- Hf2NSe (R3m): optB88-vdW volume 15.5 Å^3/atom